DFT-r2SCAN predicts that rhombohedral LaNi2Al (space group R-3m) has an Al 3p electron count per atom (filled states) of 2.4 and an occupied Al 3p band centre relative to EF of -2.80 eV.
r2SCAN+rVV10 gives monoclinic C10H6N12O8 (space group P21/c) a minimum carbon–hydrogen bond distance d_min of 1.08 Å, a minimum oxygen–nitrogen bond distance d_min of 1.22 Å, a minimum carbon–nitrogen bond distance d_min of 1.29 Å, a minimum carbon–oxygen bond distance d_min of 1.34 Å and a dNN(N–N) of 1.38 Å.
DFT-r2SCAN gives V2FeNi (space group P4/mmm) an absorptive part ε2 of the interband dielectric function averaged from 800 to 2500 nm of 33.
DFT-r2SCAN gives CaY2MgO (space group P4/mmm) a magnitude of the O quadrupole coupling constant of 0.132 MHz and a position of the highest-frequency peak in the oxygen NQR spectrum of 0.040 MHz.